Computed values

At the DFT (PBEsol) level, a 2D form of In2Ga4Se3S3 (uniaxial Δa/a0 = +1.5%, with a the shortest lattice vector) shows a hole effective mass (harmonic mean over directions) of 2.576 m_0, a strain energy of 1.274 meV atom⁻¹ and a uniaxial stress as force per unit width (positive for tension) of 0.973 N/m.
According to DFT (PBE), Pb5STe4 [I4/mmm] (+1.5% biaxial strain in the (001) plane, other dimensions held) (remark: doubtful) has a hole effective mass (harmonic mean over directions) of 0.152 m_0.
At the PBE+D3(BJ) level, tungsten sulfoselenide [P-6m2] (ε_biax = +1.2% in the (0001) plane) shows a hole effective mass (harmonic mean over directions) of 0.723 m_0, a strain energy of 4.354 meV atom⁻¹ and a half-trace of the in-plane stress tensor (compression negative) of 3.106 GPa.
At the DFT-LDA level, Cs2TeSe2 [Cmc21] (uniaxial strain ∥ [010]: -0.8%) shows a hole effective mass (harmonic mean over directions) of 1.295 m_0.
At the DFT (r2SCAN) level, KNiPS4 [P42/mnm] (+2% biaxial strain in the (001) plane) (remark: doubtful) shows a hole effective mass (harmonic mean over directions) of 4.412 m_0.
According to DFT (PBE), KLaHf2O6 [P4/mmm] (remark: doubtful) has a hole effective mass (harmonic mean over directions) of 1.549 m_0.
According to GFN1-xTB (tight binding), GeSi5C6 [Cm] has a hole effective mass (harmonic mean over directions) of 0.703 m_0.
According to AM05, Ga6AlP3As4 [R3m] has a hole effective mass (harmonic mean over directions) of 0.176 m_0.
According to DFT (PBE), Cs2Cu2Br5I [Fmm2] (using the Cs2Au2Br5I cell parameters) (remark: doubtful) has a hole effective mass (harmonic mean over directions) of 1.967 m_0.
At the r2SCAN+D3(BJ) level, InAlGaN3 [Cm] (remark: doubtful) shows a hole effective mass (harmonic mean over directions) of 0.517 m_0.
According to GFN1-xTB (tight binding), ordered Hf0.25Ti0.75O2 [Cmmm] (ε_biax = +4.5% in the (010) plane) has a hole effective mass (harmonic mean over directions) of 0.843 m_0, a strain energy of 38.13 meV atom⁻¹ and a half-trace of the in-plane stress tensor (compression negative) of 12.47 GPa.
According to DFT (PBEsol), HfGeSi2O8 [Pm] (+1.5% biaxial strain in the (010) plane) has a hole effective mass (harmonic mean over directions) of 1.685 m_0, a strain energy of 5.467 meV atom⁻¹ and a half-trace of the in-plane stress tensor (compression negative) of 6.381 GPa.
At the PBE+D4 level, wurtzite gallium phosphide [P63mc] shows a hole effective mass (harmonic mean over directions) of 0.266 m_0. In the lab, GaP (zincblende, F-43m) shows a hole mass of 0.5 m_e (300 K).
According to DFT (PBEsol), K2TeCl3I3 [R3m] (remark: doubtful) has a hole effective mass (harmonic mean over directions) of 1.447 m_0.
According to DFT (PBEsol), silica [P213] (uniaxial strain ∥ [110]: -1.2%) (remark: doubtful) has a hole effective mass (harmonic mean over directions) of 2.574 m_0.
At the DFT (PBE) level, Ga2AlAs3 [P3m1] (using the Ga2AlP3 cell parameters) shows a hole effective mass (harmonic mean over directions) of 0.182 m_0.